Simulation summary

Calculations on the gas-phase ion-pair formation e⁻ + CoBr2 → CoBr⁺ + Br⁻ + e⁻ with PBE0-D3(BJ)//ωB97X-D3(BJ) (remark: not checked against measurements) yield a thermochemical threshold energy at 0 K of 8.84 eV.
With r2SCAN meta-GGA, we obtain for K_Mg in B1 MgO a distance from the K atom to its nearest neighbour, O (charge 0) of 2.23 Å and a displacement of the K atom from the lattice site (charge 0) of 0.04 Å.